Computed values

formula & space group & functional & formation enthalpy [eV per atom] \\
\hline
SnCSi6 & R3m & DFT (PBE) & 0.28 \\